Computed values

With rev-vdW-DF2, we obtain for the reaction Ti(CH3)(NH3)Cp2* → Ti(CH3)Cp2* + NH3* on N/Ti-terminated TiN(100) a length of the breaking Ti-N bond in the transition state of 2.54 angstrom, a ν_imag of the transition state (magnitude, slab frozen) of 350 1/cm, a net adsorbate charge at the transition state from Bader analysis of -0.02 e and a ZPVE correction to the forward barrier height of -0.06 eV.